Calculations on MgBe2Zn2S5 (R3m) ((10-10) in-plane biaxial strain of -2%) with DFT (PBEsol) yield an orientationally averaged effective hole mass (harmonic average) of 0.522 mₑ, a strain energy of 7.062 meV/atom and an average of the two in-plane principal stresses (tension taken as positive) of -3.122 GPa.

With hybrid DFT (HSE06), we obtain for ZrTa3Pt2Ge4 (Cm) a mean density of states in a window of roughly ±0.2 eV centred on EF of 0.286 states/eV per atom.

Calculations on Ti2W10Al3Cu (Fmm2) (+4.5% biaxial strain in the (001) plane) with CHGNet 0.3.0 (machine-learned potential) yield a cell volume per atom of 17 Å³/atom.

Calculations on Cu9In4 (P-43m) (at 7.5 GPa) with OFR2 yield a mean density of states in a window of roughly ±0.4 eV centred on EF of 0.181 states/eV per atom.

Calculations on Li2MoS4 (I-42m) with DD-RSH-CAM yield a calculated direct gap Eg,dir of 3.165 eV.

Calculations on LiLa2RuO6 (C2/m) with DFT (PBEsol) yield a magnetization M of 0.3 Bohr magnetons per atom.

Calculations on Fe2CoGe (P4/mmm) with rVV10 yield a cell volume per atom of 12 Å³/atom.

Calculations on RbAuF6 (R-3m) with DFT (LDA) yield an orientationally averaged effective hole mass (harmonic average) of 4.135 mₑ.

With DFT (r2SCAN), we obtain for Ba4Sr3MgGe4 (Pm) a formation enthalpy of -0.6 eV/atom.

Calculations on Ru8Si (I4/mmm) (+2.4% uniaxial strain along [110], other dimensions held) with DFT (r2SCAN) yield a mean NN distance of 2.625 angstrom, a shortest Ru–neighbor distance in the first coordination shell of 2.614 angstrom and a maximum distance from Ru to its first-shell neighbors of 2.775 angstrom.

With SCAN, we obtain for LaYAgAl (P4mm) a calculated Eg of 0.0 eV.

With DSH+SOC, we obtain for C8H5ClP4 (P-1) a calculated direct gap Eg,dir of 2.609 eV.

With DFT (LDA), we obtain for K2PtI3Br (Amm2) a minimum optical phonon frequency ω_min at the Γ point (imaginary modes negative) of 35.49 cm⁻¹.

Calculations on Hf4TiNbN6 (P3m1) with PET-OMat-S (machine-learned potential) yield a stiffness matrix element C44 of 173.6 GPa, a Poisson's ratio from the Hill-averaged bulk and shear moduli of 0.275, a longitudinal acoustic velocity (polycrystalline average) of 6.175 km s⁻¹, a transverse sound velocity vt of the polycrystalline aggregate of 3.441 km s⁻¹ and a Debye temperature ΘD from the average sound velocity of 509.2 K.

Calculations on Li5CoSeO2 (P4/mmm) with AM05+U+SOC yield a max. atomic spin moment ms of 1.924 μB and a maximum magnitude of the site-projected orbital moment of 0.009 μB.

With DFT (r2SCAN), we obtain for lithium niobate-type magnesium titanate ((0001) in-plane biaxial strain of -1%) an orientationally averaged effective hole mass (harmonic average) of 1.858 mₑ, a strain energy of 2.552 meV/atom and an average of the two in-plane principal stresses (tension taken as positive) of -4.059 GPa.

Calculations on YZr2Co2 (I4/mmm) with MACE-MPA-0 (machine-learned potential) (remark: without LO-TO splitting) yield a highest optical phonon frequency at Γ of 215 cm⁻¹.

Calculations on Au5Li4 (I4/mmm) with DFT (PBEsol) yield a cell volume per atom of 16 Å³/atom.

With PET-OMAD-S (machine-learned potential), we obtain for CrB-type YGe (Cmcm) a cell volume per atom of 22 Å³/atom.

Calculations on MgSbSe3 (R-3) with TM (remark: doubtful) yield a CBM effective mass of 0.51 mₑ.

With DFT (PBEsol), we obtain for SnSi2O6 (C222) ((001) in-plane biaxial strain of -1.2%) a calculated direct gap Eg,dir of 3.242 eV.

With SOGGA11, we obtain for ZnAl2SnN4 (Pm) a transverse sound velocity vt of the polycrystalline aggregate of 3.991 km s⁻¹ and a Debye temperature ΘD from the average sound velocity of 581.8 K.

Calculations on MnIrCoAl (F-43m) with DFT (PBEsol) yield a mean density of states in a window of roughly ±0.4 eV centred on EF of 0.601 states/eV per atom, a spin polarization near EF of 79.87 % and a max. atomic spin moment ms of 2.895 μB.

With PET-MAD-S 1.6+D3(BJ) (machine-learned potential), we obtain for fergusonite LaNbO4 (C2/c) (+0.75% shear strain between [100] and [010]) a strain energy of 0.120 meV/atom and a tangential stress of 0.364 GPa.